{"compound": "Al2 Ga3 P2 Sb3", "space_group": "I-4m2", "method": "r2SCAN meta-GGA", "bulk modulus K [GPa]": 66}
{"compound": "C1 Ca2 Ir1 Zn1", "space_group": "P4/mmm", "method": "DFT (PBEsol)", "bulk modulus K [GPa]": 82}